DFT results

orthorhombic MnUO4 [Imma, orthorhombic]
functional: r2SCAN+U
density: 7.59 g/cm³
energy above competing phases: -19 meV/atom
measured: density 7.38 g/cm³ (directly measured, about 2% below X-ray density)

Cu5S4 [I-42m]
functional: r2SCAN+rVV10
shear modulus: 29 GPa
Young's modulus: 80 GPa

tetragonal LiMn2Ni9 [P4/mmm, tetragonal]
functional: r²SCAN
width of the hyperbolic range of photon energy: 0.00 eV
chroma C*: 1
lightness L*: 82.4
redness a*: 0.00
yellowness b*: 1
least plasma energy over polarisations: 4.25 eV

rhombohedral CdCN2 [R-3m, rhombohedral]
functional: HSEsol
static dielectric constant: 11.5

γ-MoC [P-6m2, hexagonal]
functional: GGA-PBEsol
phonon-limited resistivity at 300 K along the best direction: 7.13 μΩ cm
ratio of the highest to the lowest resistivity by direction: 1.21
phonon-limited resistivity at 77 K by Ziman's formula: 0.30 μΩ cm
rise of the phonon-limited resistivity with temperature at 300 K: 0.542 % per K
Drude lifetime of the electrons at 300 K: 35.2 fs
plasma energy in PBEsol: 4.28 eV

Y3Cu2Al7 [R-3m]
functional: r²SCAN
density: 4.41 g/cm³
energy above competing phases: -8 meV/atom
cohesive energy: 4.31 eV/atom
states at Fermi level: 0.40 per eV per atom

(3 1 0)-oriented cubic La3AsO surface [Pm-3m, cubic]
functional: r2SCAN+rVV10
work function: 2.81 eV

orthorhombic HfCu [Cmcm, orthorhombic]
functional: rev-vdW-DF2
density: 11.99 g/cm³
energy above competing phases: 53 meV/atom
states at Fermi level: 0.89 per eV per atom

orthorhombic CsErZnTe3 [Cmcm, orthorhombic]
functional: r²SCAN
density: 5.70 g/cm³
energy above competing phases: -27 meV/atom
measured: density 5.916 g/cm³ (orthorhombic, 153 K, calculated from X-ray cell)

(1 0 0)-oriented zinc-blende ZnPo surface
functional: r²SCAN
surface energy: 0.32 J/m²

rhombohedral Zr3Ru4In [R-3m, rhombohedral]
functional: r²SCAN
volume: 17.0 Å³ per atom

hexagonal Mn5Ga3 [P63/mcm, hexagonal]
functional: r²SCAN
net magnetic moment: 2.16 μB per atom

rhombohedral KInO2 [R-3m, rhombohedral], gap: own, wavelength: 589, thickness: 500
functional: r2SCAN with independent particles and r2SCANh's gap
spread of the onset of absorption between polarisations: 0.03 eV
absorption coefficient at 589 nm: 0.00 per μm
limiting solar efficiency of a film 500 nm thick: 0.0 %
electronic permittivity by independent particles: 3.49
Abbe number: 30.4

(1 1 0)-oriented orthorhombic Pd3Te2 surface [Cmcm, orthorhombic]
functional: r²SCAN
work function: 4.81 eV

(3 1 0)-oriented monoclinic Sr2PdAl2 surface [C2/c, monoclinic]
functional: r²SCAN
work function: 3.12 eV

tolovkite (IrSbS) [P213]
functional: r2SCAN+rVV10
bulk modulus: 158 GPa

orthorhombic In4Se3 [Pnnm, orthorhombic]
functional: r2SCAN+rVV10
electrons' distance to the next band at their edge: 0.29 eV
holes' least distance to the next band, among the states near their edge: 0.23 eV
hole mass in the lightest direction: 0.12 mₑ
hole mass in the heaviest direction: 1.09 mₑ
distance from the holes' edge to the other spin's: 0.00 eV
holes' distance to the next band at their edge: 0.28 eV

Na2Mg(CO3)2 [R-3]
functional: BSE on r2SCAN
linear dichroism of the C K edge: 26.50 Mb
depth of the C K edge's first peak under the conduction band by the Bethe-Salpeter equation: 6.1 eV

MgHg4Te5 [I-4]
functional: HISS
calculated band gap by HISS: 0.86 eV
calculated excess of the least direct gap over the band gap by HISS: 0.00 eV

hexagonal Na2MgSn [P63/mmc, hexagonal]
functional: r²SCAN
shear modulus: 21 GPa
Young's modulus: 50 GPa

Sr2ScGaO5 [Ima2]
functional: HSE
volume: 14.2 Å³ per atom

triclinic Cs2Li2SiO4 [P-1, triclinic]
functional: HSE
calculated band gap: 5.54 eV

rhombohedral BiHgO3 [R3, rhombohedral]
functional: HSE
calculated least direct gap: 2.08 eV

tetragonal CuAl3P2Se2 [P-4m2, tetragonal]
functional: r²SCAN
formation energy: -0.74 eV per atom

(10-10)-oriented hexagonal MoI3 surface [P63/mcm, hexagonal]
functional: r2SCAN+U+rVV10
ionization potential: 6.22 eV

(1 0 0)-oriented rock-salt TbS surface
functional: r²SCAN
work function: 2.28 eV

(0001)-oriented CdI2-type ZrSe2 surface
functional: r2SCAN+rVV10
surface energy: 0.16 J/m²

monoclinic Y2MoO6
functional: HSE
calculated least direct gap: 3.67 eV
calculated band gap with spin-orbit coupling: 3.64 eV
density: 5.36 g/cm³
energy above competing phases: -8 meV/atom

CoCr2O4 spinel
functional: r²SCAN
free path beyond which half of the heat is carried at 300 K by the Boltzmann equation in r2SCAN: 192.0 nm
share of the heat-carrying phonons' scattering that is by four-phonon collisions at 300 K by the Boltzmann equation in r2SCAN: 3.6 %

tetragonal SrCu2S2 [I41/amd, tetragonal]
functional: r²SCAN
volume: 22.1 Å³ per atom

RhP3 [Im-3]
functional: r²SCAN
shear modulus: 109 GPa
Young's modulus: 267 GPa

rhombohedral Sr4V4O11 [R-3m, rhombohedral]
functional: r²SCAN
density: 4.88 g/cm³
energy above competing phases: 18 meV/atom
cohesive energy: 5.96 eV/atom